First-principles data

According to DFT (r2SCAN), a neutral vacancy on the molybdenum sublattice in tetragonal Ta$_{3}$Mo (P4/nmm) (Ta-rich environment, 32 atoms per supercell) has a ΔE$_{f}$ of 2.68 eV. According to DFT (r2SCAN), a neutral Cr vacancy (site 1 of 3) in Ti3Cr3CN5 (P3m1) (48-atom cell, from the pure elements) (remark: not the ground state) has a ΔE$_{f}$ of 3.54 eV. According to r²SCAN+SOC, a neutral tin antisite on the silicon site (site 5 of 5) in orthorhombic Si$_{5}$GeSn$_{4}$ (Imm2) (30-atom host supercell, chemical potentials taken from the elemental phases) (remark: doubtful: it includes the strain energy of another functional's geometry) has a ΔE$_{f}$ of -0.04 eV. According to DFT (r2SCAN), a neutral vacancy on the aluminum sublattice in tetragonal MgPt$_{9}$Al$_{2}$ (P4/mmm) (48-atom host supercell, chemical potentials taken from the elemental phases) (remark: doubtful) has a ΔE$_{f}$ of 3.48 eV.